1. Sb incorporated on the As sublattice at the Al0.25Ga0.75As-on-GaAs(001) interface, 1.56×10¹⁴/cm²: r²SCAN segregation energy E_seg from the GaAs interior 0.00 eV, segregation energy E_seg from the Al0.25Ga0.75As interior -0.08 eV, impurity transfer energy from bulk GaAs to bulk Al0.25Ga0.75As 0.08 eV, change in band lineup (Al0.25Ga0.75As minus GaAs) 0.00 eV
2. AlAs0.6875Sb0.3125/InAs0.25P0.75 heterojunction on InP(001): HSE06 + spin-orbit coupling conduction band offset of the second layer with respect to the first layer -0.615 eV, valence band offset of the first layer with respect to the second layer 0.186 eV, calculated Eg(first layer) 1.523 eV, calculated Eg(second layer) 1.094 eV
3. Nb3Ti electrode on HfSiO4: r²SCAN (remark: a learned potential made the glass; this method failed a lab check: effective work function on HfO₂) WF_eff 3.979 eV
4. tetragonal NbAs(001) contact on cubic BN(110): r2SCAN+rVV10 with HSE06 band edges (remark: this method failed a lab check: a barrier's change between two metals on one substrate) n-SBH 3.49 eV, p-SBH 2.30 eV